ZnGa2SnN4 in P-42m by DFT-r2SCAN => elastic shear modulus 90 GPa, Young modulus 230 GPa
SrBe3O4 in P-62c by DFT-r2SCAN => elastic shear modulus 85 GPa, Young modulus 214 GPa
hexagonal Al$_{5}$SiO$_{2}$N$_{5}$ in No. 186 by DFT-r2SCAN => elastic shear modulus 123 GPa, Young modulus 312 GPa
hexagonal scandium monoselenide in No. 194 by DFT-PBEsol => elastic shear modulus 42 GPa, Young modulus 109 GPa
Co2Sn3Te3 in R-3 by DFT-r2SCAN => elastic shear modulus 55 GPa, Young modulus 133 GPa
monoclinic Au$_{2}$SbAsTe$_{2}$ in No. 14 by r2SCAN+rVV10 => elastic shear modulus 24 GPa, Young modulus 59 GPa
MgAl3 in P4/mmm by DFT-r2SCAN => elastic shear modulus 36 GPa, Young modulus 92 GPa
monoclinic LiTi$_{2}$N$_{3}$ in No. 12 by DFT-r2SCAN => elastic shear modulus 164.7 GPa, Young modulus 392 GPa
tetragonal Zn$_{2}$GeS$_{4}$ in No. 121 by DFT-r2SCAN => elastic shear modulus 27 GPa, Young modulus 69 GPa
orthorhombic Mn$_{2}$Ti$_{3}$GeO$_{12}$ in No. 65 by r2SCAN+U => elastic shear modulus 128 GPa, Young modulus 326 GPa
tetragonal WAl in No. 129 by DFT-PBEsol => elastic shear modulus 118 GPa, Young modulus 294 GPa
orthorhombic tungsten(IV) sulfide in No. 58 by r2SCAN+rVV10 => elastic shear modulus 102 GPa, Young modulus 223 GPa; vs lab value: WS2 (P63/mmc): Young's modulus = 302.4 GPa (monolayer)
Ga4Te5 in R32 by r2SCAN+rVV10 => elastic shear modulus 18 GPa, Young modulus 44 GPa
Ti4Ta2C5 in C2/m by DFT-r2SCAN => elastic shear modulus 171 GPa, Young modulus 411 GPa
monoclinic In$_{3}$AsTe$_{3}$ in No. 8 by r2SCAN+rVV10 => elastic shear modulus 18 GPa, Young modulus 45 GPa
hexagonal TaNb$_{3}$N$_{4}$ in No. 187 by DFT-r2SCAN => elastic shear modulus 235 GPa, Young modulus 573 GPa